Within DFT-HSE06, Mg2BeO3 (Cc) (remark: without LO-TO splitting) is found to have a highest zone-center phonon of 708 cm⁻¹.
SrCaAl2Si2O8F2 (C2) ((010) plane strained biaxially by -0.75%) was studied in DFT-PBEsol (remark: without LO-TO splitting), where its highest zone-center phonon equals 946 cm⁻¹.
Within PET-OMAD-S (machine-learned potential), Zr2TaRu6In3 (Cmmm) (remark: without LO-TO splitting) is found to have a highest zone-center phonon of 247 cm⁻¹.
Sr2AuSb (Amm2) was studied in DFT-PBEsol (remark: without LO-TO splitting), where its highest zone-center phonon equals 138 cm⁻¹.
Pb4CdSnTe6 (P-3m1) was studied in PET-MAD-S 1.6 (machine-learned potential) (remark: without LO-TO splitting), where its highest zone-center phonon equals 130 cm⁻¹.
Within DFT-r2SCAN, RbKAu2SeS (Amm2) (+1% biaxial strain in the (001) plane, other dimensions held) (remark: without LO-TO splitting) is found to have a highest zone-center phonon of 320 cm⁻¹.
MnSnAl (P4_2/mmc) (in the unit cell of MnGaAl) was studied in DFT-r2SCAN (remark: doubtful; without LO-TO splitting), where its highest zone-center phonon equals 401 cm⁻¹.
Within DFT-PBEsol, Ta3Al5 (Fmm2) (remark: without LO-TO splitting) is found to have a highest zone-center phonon of 312 cm⁻¹.